formula & space group & case & functional & remark & result \\
\hline
wurtzite AlN & - & Pd_Al, charge +1, spin 1, about C3v symmetry, nucleus: Al with 4 N at 1.88 to 1.98 Å, 4.82 Å from the atom with the most spin & PBEsol on HSE06 geometries & the isotropic part lacks core polarization & a_iso(²⁷Al) -0.14 MHz; ²⁷Al anisotropic hyperfine constant b (A∥ = a + 2b) 0.12 MHz \\
theta-Al₂O₃ & #12 & N_O-V_Al pair, charge 0, spin 1, on the Al site with 4 O at a mean 1.77 Å and the O site with 3 Al at a mean 1.83 Å, about Cs symmetry, nucleus: O with 3 Al at 1.76 to 1.89 Å, 2.35 Å from the atom with the most spin, mean of 2 alike & HSE & - & ¹⁷O A_iso -12.5 MHz; ¹⁷O anisotropic hfi parameter (A∥ − a)/2 -4.50 MHz; ¹⁷O quadrupole coupling constant 3.10 MHz; η 0.35; atomic spin population (Voronoi partitioning) 0.053 electrons; integrated s spin density inside the atomic PAW sphere 0.003 electrons \\
GaN(10-10) with one OH on each top Ga and one H on each top N, after adsorption of 4.1 HF per nm² & - & surface unit cell of 0.99 nm² & RPBE//r²SCAN+rVV10 & a rebuilt layer, which a real surface needn't reach & vacuum level shift relative to the unmodified surface, referenced to the electrostatic potential deep in the slab -0.35 eV \\
a-SiO₂ with 4.1 surface OH sites per nm² & - & band of the symmetric C-H stretch of CH2 bonded to C and Si (one mode per cell) at the reacting site after the step O-H* + O-Si(nPr)Cl2* → (O)2Si(nPr)Cl* + HCl (earlier: Si(nPr)Cl3 binds at O-H and loses Cl as HCl), 1.5 nm² supercell & rev-vdW-DF2 & one small patch, and a learned potential made the glass; the product may have lower forms & average bond length for the stretching mode 1.107 Å \\
reaction Si3H8* → SiH3SiH2* + SiH3* on Si-terminated PtSi(011) (axes b < a < c) precovered with 3.8 CH3 per nm² & - & 1.58 nm² surface supercell & RPBE//rev-vdW-DF2 & - & activation barrier for the back reaction starting from separately adsorbed products 2.15 eV; transition-state energy referenced to the vapor-phase reactant 1.26 eV; transition-state destabilisation relative to the clean surface, both energies referenced to the gas (positive = less stable) 0.12 eV \\
V_O + H near the interface of o-Hf₀.₅Zr₀.₅O₂(100) on amorphous SiO₂ & - & in orthorhombic Hf₀.₅Zr₀.₅O₂, 1.8 Å from interface 1 & r²SCAN & one site in one model; the same calculation in HSE06 missed its lab check & thermodynamic transition level (+1/-1) with respect to the valence band maximum of orthorhombic Hf₀.₅Zr₀.₅O₂ 3.92 eV \\
zinc blende GaAs & #216 & Se_As-Hᵢ pair, total magnetic moment 0 μB for q = +2 and 1 μB for q = +1, metastable configuration at q = +1 & r²SCAN & one charge is never the lowest (negative U); the pair isn't bound at some charges; such energies were too low in their lab check & E_abs for electron photoemission to the conduction band from q = +1 (vertical) 0.59 eV; vertical emission energy for radiative capture of a hole by the defect in charge state +1 0.37 eV \\
reaction Ti(N(CH3)2)2Cl2* → Ti(N(CH3)2)2Cl* + Cl* on Si/Ti-terminated C54-TiSi2(131) (axes a < b < c) & - & - & r²SCAN+rVV10//rev-vdW-DF2 & the same calculation in rev-vdW-DF2 missed its lab check; the saddle has no imaginary mode on a rigid slab; it probably has a faster way to split & activation energy from the adsorbed reactant 0.64 eV; transition-state energy referenced to the vapor-phase reactant -2.91 eV \\